First-principles data

[GGA-PBEsol] GaB5P3As3 (P3m1), +1% uniaxial strain along [0001]: density of states within about 0.4 eV of the Fermi level = 0.180 states/eV per atom
[LAK] orthorhombic Ta₃TiSi₈ (C222): density of states within about 0.4 eV of the Fermi level = 0.271 states/eV per atom
[r2SCAN+SOC] cubic LaOs₄Sb₁₂ (Im3̄), under 8 GPa (remark: doubtful): density of states within about 0.4 eV of the Fermi level = 0.293 states/eV per atom
[GGA-PBE] MnPtAs (F-43m), spins alternating (111) planes: density of states within about 0.4 eV of the Fermi level = 0.530 states/eV per atom, largest spin moment on one atom = 3.735 μB
[r²SCAN] orthorhombic Mo₂C, biaxial ε_∥ = +2%, (001) plane: density of states within about 0.4 eV of the Fermi level = 0.571 states/eV per atom
[rev-vdW-DF2] trigonal TiMoTe₄ (P3̄m1), biaxial ε_∥ = -2%, (0001) plane: density of states within about 0.4 eV of the Fermi level = 0.498 states/eV per atom, mean in-plane stress, positive in tension = -2.043 GPa
[r²SCAN] Ru3Co5Si8 (Cm): density of states within about 0.4 eV of the Fermi level = 0.377 states/eV per atom, spin polarisation near the Fermi level = -8.53 %, largest spin moment on one atom = 0.584 μB
[GGA-PBE] tetragonal AuNi₂ (I4/mmm), AFM stacking of FM (100) layers (remark: doubtful): density of states within about 0.4 eV of the Fermi level = 1.457 states/eV per atom